[r2SCAN with spin–orbit coupling + Boltzmann transport with a constant mean free path] ScRuGe (P-62m, #189), r2SCAN structure (remark: not checked against measurements): transverse orbital magnetoresistance Δρ/ρ (averaged over three axes, with field times mean free path at 100 T nm) = 0.89 %, transverse orbital magnetoresistance Δρ/ρ (averaged over three axes, with field times mean free path at 1000 T nm) = 39 %, longitudinal orbital magnetoresistance Δρ/ρ (averaged over three axes, with field times mean free path at 100 T nm) = 0.58 %, longitudinal orbital magnetoresistance Δρ/ρ (averaged over three axes, with field times mean free path at 1000 T nm) = 20 %
[r2SCAN with spin–orbit coupling + Boltzmann transport with a constant mean free path] Sb (Pm-3m), r2SCAN structure (remark: not checked against measurements; without dispersion, so weakly bound layers or chains may lie too far apart; the lattice has imaginary phonons at 295 K in one or more functionals): transverse orbital magnetoresistance Δρ/ρ (averaged over three axes, with field times mean free path at 100 T nm) = 0.79 %, transverse orbital magnetoresistance Δρ/ρ (averaged over three axes, with field times mean free path at 1000 T nm) = 23 %, longitudinal orbital magnetoresistance Δρ/ρ (averaged over three axes, with field times mean free path at 100 T nm) = 0.091 %, longitudinal orbital magnetoresistance Δρ/ρ (averaged over three axes, with field times mean free path at 1000 T nm) = 3.2 %
[LAK + Boltzmann transport with a constant mean free path] CaRh2Ge2 (I4/mmm, #139), r2SCAN structure (remark: not checked against measurements): transverse orbital magnetoresistance Δρ/ρ (averaged over three axes, with field times mean free path at 100 T nm) = 0.41 %, transverse orbital magnetoresistance Δρ/ρ (averaged over three axes, with field times mean free path at 1000 T nm) = 14 %, longitudinal orbital magnetoresistance Δρ/ρ (averaged over three axes, with field times mean free path at 100 T nm) = 0.14 %, longitudinal orbital magnetoresistance Δρ/ρ (averaged over three axes, with field times mean free path at 1000 T nm) = 6.3 %
[PBEsol + Boltzmann transport with a constant mean free path] Ti2CdC (P63/mmc), r2SCAN structure (remark: not checked against measurements): transverse orbital magnetoresistance Δρ/ρ (averaged over three axes, with field times mean free path at 100 T nm) = 1.6 %, transverse orbital magnetoresistance Δρ/ρ (averaged over three axes, with field times mean free path at 1000 T nm) = 50 %, longitudinal orbital magnetoresistance Δρ/ρ (averaged over three axes, with field times mean free path at 100 T nm) = 0.76 %, longitudinal orbital magnetoresistance Δρ/ρ (averaged over three axes, with field times mean free path at 1000 T nm) = 12 %
[r2SCAN with spin–orbit coupling + Boltzmann transport with a constant mean free path] YCu4In (F-43m, #216), r2SCAN structure (remark: not checked against measurements; its Fermi surface is small, so slight doping could change this greatly): transverse orbital magnetoresistance Δρ/ρ (averaged over three axes, with field times mean free path at 100 T nm) = 5.1 %, transverse orbital magnetoresistance Δρ/ρ (averaged over three axes, with field times mean free path at 1000 T nm) = 280 %, longitudinal orbital magnetoresistance Δρ/ρ (averaged over three axes, with field times mean free path at 100 T nm) = 0.26 %, longitudinal orbital magnetoresistance Δρ/ρ (averaged over three axes, with field times mean free path at 1000 T nm) = 2.8 %
[r2SCAN + Boltzmann transport with a constant mean free path] HfMo2 (P6_3/mmc, #194), r2SCAN structure (remark: not checked against measurements): transverse orbital magnetoresistance Δρ/ρ (averaged over three axes, with field times mean free path at 100 T nm) = 2.0 %, transverse orbital magnetoresistance Δρ/ρ (averaged over three axes, with field times mean free path at 1000 T nm) = 45 %, longitudinal orbital magnetoresistance Δρ/ρ (averaged over three axes, with field times mean free path at 100 T nm) = 0.61 %, longitudinal orbital magnetoresistance Δρ/ρ (averaged over three axes, with field times mean free path at 1000 T nm) = 7.3 %
[HSE06 + Boltzmann transport with a constant mean free path] SrAu2Al2 (P4/nmm, #129), r2SCAN structure (remark: not checked against measurements): transverse orbital magnetoresistance Δρ/ρ (averaged over three axes, with field times mean free path at 100 T nm) = 2.8 %, transverse orbital magnetoresistance Δρ/ρ (averaged over three axes, with field times mean free path at 1000 T nm) = 81 %, longitudinal orbital magnetoresistance Δρ/ρ (averaged over three axes, with field times mean free path at 100 T nm) = 1.4 %, longitudinal orbital magnetoresistance Δρ/ρ (averaged over three axes, with field times mean free path at 1000 T nm) = 19 %
[PBEsol + Boltzmann transport with a constant mean free path] anyuiite (AuPb2), r2SCAN structure (remark: not checked against measurements): transverse orbital magnetoresistance Δρ/ρ (averaged over three axes, with field times mean free path at 100 T nm) = 1.9 %, transverse orbital magnetoresistance Δρ/ρ (averaged over three axes, with field times mean free path at 1000 T nm) = 44 %, longitudinal orbital magnetoresistance Δρ/ρ (averaged over three axes, with field times mean free path at 100 T nm) = 1.1 %, longitudinal orbital magnetoresistance Δρ/ρ (averaged over three axes, with field times mean free path at 1000 T nm) = 26 %
[PBEsol + Boltzmann transport with a constant mean free path] Y3Cu4Sn4 (Immm, #71), r2SCAN structure, axes a < b < c (remark: not checked against measurements): transverse orbital magnetoresistance Δρ/ρ (averaged over three axes, with field times mean free path at 100 T nm) = 1.8 %, transverse orbital magnetoresistance Δρ/ρ (averaged over three axes, with field times mean free path at 1000 T nm) = 43 %, longitudinal orbital magnetoresistance Δρ/ρ (averaged over three axes, with field times mean free path at 100 T nm) = 0.57 %, longitudinal orbital magnetoresistance Δρ/ρ (averaged over three axes, with field times mean free path at 1000 T nm) = 11 %
[LAK + Boltzmann transport with a constant mean free path] Hf2NiP (P21/m), r2SCAN structure, axes b < a < c (remark: not checked against measurements): transverse orbital magnetoresistance Δρ/ρ (averaged over three axes, with field times mean free path at 100 T nm) = 1.8 %, transverse orbital magnetoresistance Δρ/ρ (averaged over three axes, with field times mean free path at 1000 T nm) = 52 %, longitudinal orbital magnetoresistance Δρ/ρ (averaged over three axes, with field times mean free path at 100 T nm) = 0.90 %, longitudinal orbital magnetoresistance Δρ/ρ (averaged over three axes, with field times mean free path at 1000 T nm) = 22 %
[PBEsol + Boltzmann transport with a constant mean free path] Chevrel phase InMo6S8, r2SCAN structure (remark: not checked against measurements): transverse orbital magnetoresistance Δρ/ρ (averaged over three axes, with field times mean free path at 100 T nm) = 1.4 %, transverse orbital magnetoresistance Δρ/ρ (averaged over three axes, with field times mean free path at 1000 T nm) = 45 %, longitudinal orbital magnetoresistance Δρ/ρ (averaged over three axes, with field times mean free path at 100 T nm) = 0.86 %, longitudinal orbital magnetoresistance Δρ/ρ (averaged over three axes, with field times mean free path at 1000 T nm) = 18 %
[LAK + Boltzmann transport with a constant mean free path] γ-MoNi3, r2SCAN structure, axes a < c < b (remark: not checked against measurements): transverse orbital magnetoresistance Δρ/ρ (averaged over three axes, with field times mean free path at 100 T nm) = 0.92 %, transverse orbital magnetoresistance Δρ/ρ (averaged over three axes, with field times mean free path at 1000 T nm) = 29 %, longitudinal orbital magnetoresistance Δρ/ρ (averaged over three axes, with field times mean free path at 100 T nm) = 0.40 %, longitudinal orbital magnetoresistance Δρ/ρ (averaged over three axes, with field times mean free path at 1000 T nm) = 13 %
[r2SCAN with spin–orbit coupling + Boltzmann transport with a constant mean free path] YRu2P2 (I4/mmm, #139), r2SCAN structure (remark: not checked against measurements): transverse orbital magnetoresistance Δρ/ρ (averaged over three axes, with field times mean free path at 100 T nm) = 0.73 %, transverse orbital magnetoresistance Δρ/ρ (averaged over three axes, with field times mean free path at 1000 T nm) = 17 %, longitudinal orbital magnetoresistance Δρ/ρ (averaged over three axes, with field times mean free path at 100 T nm) = 0.43 %, longitudinal orbital magnetoresistance Δρ/ρ (averaged over three axes, with field times mean free path at 1000 T nm) = 10 %
[r2SCAN with spin–orbit coupling + Boltzmann transport with a constant mean free path] vasilite (Pd16S7), r2SCAN structure (remark: not checked against measurements): transverse orbital magnetoresistance Δρ/ρ (averaged over three axes, with field times mean free path at 100 T nm) = 2.7 %, transverse orbital magnetoresistance Δρ/ρ (averaged over three axes, with field times mean free path at 1000 T nm) = 63 %, longitudinal orbital magnetoresistance Δρ/ρ (averaged over three axes, with field times mean free path at 100 T nm) = 1.8 %, longitudinal orbital magnetoresistance Δρ/ρ (averaged over three axes, with field times mean free path at 1000 T nm) = 29 %
[r2SCAN with spin–orbit coupling + Boltzmann transport with a constant mean free path] LuPtSi (Pnma), r2SCAN structure, axes b < a < c (remark: not checked against measurements): transverse orbital magnetoresistance Δρ/ρ (averaged over three axes, with field times mean free path at 100 T nm) = 2.9 %, transverse orbital magnetoresistance Δρ/ρ (averaged over three axes, with field times mean free path at 1000 T nm) = 76 %, longitudinal orbital magnetoresistance Δρ/ρ (averaged over three axes, with field times mean free path at 100 T nm) = 1.0 %, longitudinal orbital magnetoresistance Δρ/ρ (averaged over three axes, with field times mean free path at 1000 T nm) = 18 %
[r2SCAN + Boltzmann transport with a constant mean free path] Rh3Bi2S2 (C2/m), r2SCAN structure, axes c < b < a (remark: not checked against measurements): transverse orbital magnetoresistance Δρ/ρ (averaged over three axes, with field times mean free path at 100 T nm) = 1.2 %, transverse orbital magnetoresistance Δρ/ρ (averaged over three axes, with field times mean free path at 1000 T nm) = 43 %, longitudinal orbital magnetoresistance Δρ/ρ (averaged over three axes, with field times mean free path at 100 T nm) = 0.44 %, longitudinal orbital magnetoresistance Δρ/ρ (averaged over three axes, with field times mean free path at 1000 T nm) = 12 %